Simulation summary

HfZr2N (space group Immm), neutral Hf vacancy, 36-atom cell by HISS => density of states N(E) averaged over approximately EF ± 0.4 eV 0.448 states/eV per atom
Ru2B3 (space group P63/mmc, no. 194), In-for-Ru substitution (In_Ru), 1 out of 16 by HSE => density of states N(E) averaged over approximately EF ± 0.4 eV 0.138 states/eV per atom
Ta2MoN3 (space group Pmc21, no. 26), neutral N-site vacancy (V_N) (next to 2 Mo and 3 Ta), 24 atoms/cell by r²SCAN => density of states N(E) averaged over approximately EF ± 0.4 eV 0.387 states/eV per atom
infinite-layer CaCuO2, In-for-Ca substitution (In_Ca), 1 out of 8 by GGA-PBEsol => density of states N(E) averaged over approximately EF ± 0.4 eV 0.166 states/eV per atom
Ta2VFe3 (space group R-3m, no. 166) by GGA-PBEsol => density of states N(E) averaged over approximately EF ± 0.4 eV 1.214 states/eV per atom, spin polarisation near the Fermi level -11.82 %, maximum site-projected spin moment 0.783 μB
Ca2InGa3Al4 (space group P-4m2, no. 115), neutral Al-on-Ga antisite defect (Al_Ga) (4-fold site), 40 atoms/cell by TASK => density of states N(E) averaged over approximately EF ± 0.4 eV 0.195 states/eV per atom
IrRh6Co7 (space group P3m1), Cu substituting for Co (site 7 of 7), 4.76% Cu by OFR2 => density of states N(E) averaged over approximately EF ± 0.4 eV 1.191 states/eV per atom, spin polarisation near the Fermi level -10.38 %, total spin moment ms of the cell 41.24 μB, maximum site-projected spin moment 1.875 μB
HfZrMoN3 (space group P-6m2, no. 187) by GGA-PBEsol => density of states N(E) averaged over approximately EF ± 0.4 eV 0.535 states/eV per atom
Zr3W3Al2C4 (space group P-3m1, no. 164), neutral Al-site vacancy (V_Al), 48 atoms/cell by GGA-PBEsol => density of states N(E) averaged over approximately EF ± 0.4 eV 0.408 states/eV per atom
NbSn2S6, neutral Sn-site vacancy (V_Sn) in a sheet, 36 atoms/cell by r²SCAN+D3(BJ)-ATM => density of states N(E) averaged over approximately EF ± 0.4 eV 0.341 states/eV per atom
V3Rh2 (space group Fmmm, no. 69) by MS-PBEl => density of states N(E) averaged over approximately EF ± 0.4 eV 1.062 states/eV per atom
RuNi2Al3 (space group P-3m1), neutral Ni vacancy, 36-atom cell by HSE => density of states N(E) averaged over approximately EF ± 0.4 eV 0.328 states/eV per atom